Calculations on the isolated neutral Ca–Co diatomic system (lowest electronic state found, positive if the Co end is positive) with scalar-relativistic r2SCAN yield an electric dipole moment at an internuclear distance of 0.2 Å of 1.42 D, an electric dipole moment at an internuclear distance of 0.25 Å of -3.59 D, an electric dipole moment at an internuclear distance of 0.3 Å of -3.61 D, an electric dipole moment at an internuclear distance of 0.35 Å of -3.73 D, an electric dipole moment at an internuclear distance of 0.4 Å of 1.61 D and an electric dipole moment at an internuclear distance of 0.45 Å of 0.39 D.
Calculations on a Ga atom (neighbours O at 1.86, 1.91, 1.91, 2.03 and 2.20 Å; nearest metal Zn at 2.87 Å; 2.96 Å from the defect) at interstitial H (charge 0; as H on metal; nearest metals Zn at 1.9 Å, Ga at 2.7 Å, Ga at 3.0 Å, Ga at 3.2 Å and Zn at 3.4 Å) in amorphous mixed oxide of indium, gallium and zinc in the atomic proportions 1:2:1 with HSE06 on r2SCAN geometries (remark: a learned potential made the glass; the structure isn't a minimum in HSE06; this form is never the stable one in HSE06) yield a s-orbital spin population in the atom's PAW sphere of -0.001 electrons, a spin-up minus spin-down p occupancy of the atom's PAW sphere of -0.002 electrons and an on-site d spin population (PAW sphere) of 0.000 electrons.
Calculations on the isolated neutral Mg–Zn diatomic system (lowest electronic state found, relative to the separate atoms) with scalar-relativistic LDA (remark: not checked against measurements) yield an interaction energy at a separation of 0.5 Å of 712.0 eV, an interaction energy at a separation of 0.6 Å of 412.7 eV, an interaction energy at a separation of 0.7 Å of 251.9 eV, an interaction energy at a separation of 0.8 Å of 151.3 eV, an interaction energy at a separation of 0.9 Å of 91.64 eV and an interaction energy at a separation of 1 Å of 57.37 eV.
Calculations on the reaction RuCp2 → Ru(C5H5)* + C5H5* (RuCp2 = bis(cyclopentadienyl)ruthenium) on non-crystalline HfO2 with 6.7 surface OH groups per square nanometer (1.19 nm² cell, gas at 10 Pa) with transition-state theory on r2SCAN+rVV10 (remark: this method missed its lab check on sticking probabilities; a higher saddle may lie on the way; a lower path may exist; crowded by its periodic images; one patch of a glass that a learned potential made; the product can fall back, so it assumes a further step that takes 1 s; the saddle covers only part of the step; the saddle may be that of another motion; with estimated vibrations) yield a log10 of the net turnover frequency in s⁻¹ at 150 °C, neglecting competing reactions of -24.9, a log10 of the net turnover frequency in s⁻¹ at 250 °C, neglecting competing reactions of -22.7, a log10 of the net turnover frequency in s⁻¹ at 350 °C, neglecting competing reactions of -21.2 and a log10 of the net turnover frequency in s⁻¹ at 450 °C, neglecting competing reactions of -20.2.
With B2GP-PLYP-D3(BJ)//ωB97X-D3(BJ), we obtain for gaseous MoO2Cl2(py) (name: dichlorodioxo(pyridine)molybdenum) (remark: not checked against measurements) a vertical ionization energy of 10.18 eV, an IP_ad (cation rearranges during geometry optimization) of 9.74 eV, a vertical electron affinity (VEA) of 1.26 eV, an adiabatic EA of 1.90 eV and a vertical electron detachment energy of the anion of 2.10 eV.
Calculations on polar orthorhombic (Pca21) HfO2 with Sc on 6.25% of the cation sites and Nb on 6.25% of the cation sites (stress-free, one quasi-random Hf28Sc2Nb2O64 cell, single domain, axis 1 the long one and 3 along the polarization as counted from fluorite) with r2SCAN+rVV10 (remark: not checked against measurements) yield a piezoelectric constant e33 of -1.39 C/m², a piezoelectric constant e31 of -1.75 C/m², a piezoelectric constant e32 of -1.52 C/m², a piezoelectric constant e15 of -0.27 C/m² and a piezoelectric constant e24 of 0.67 C/m².
Calculations on a Zn atom (bonded to 4 O; 2.95 Å from the defect) at an O vacancy holding one H (charge +1; as H on metal; the missing O was bonded to 1 In, 1 Ga and 1 Zn; nearest metals Ga at 1.8 Å, Zn at 2.1 Å, In at 2.4 Å, Zn at 3.0 Å and Ga at 3.5 Å) in amorphous InGaZnO4 with HSE06 on r2SCAN geometries (remark: such values missed their lab check; a learned potential made the glass; includes a lasting rearrangement of the glass) yield a zinc-67 quadrupolar coupling C_Q of 17.9 MHz.
Calculations on polar orthorhombic Hf0.5Zr0.5O2 with Ce substituting for 6.25% of the cations (clamped to the polar phase's (111) plane at 0% biaxial strain, in its own lowest orientation, one quasi-random Hf15Zr15Ce2O64 cell) with r2SCAN+rVV10 yield a cell volume normalized per cation site of 34.02 Å³ and a mean biaxial stress (tension positive) of 0.3 GPa.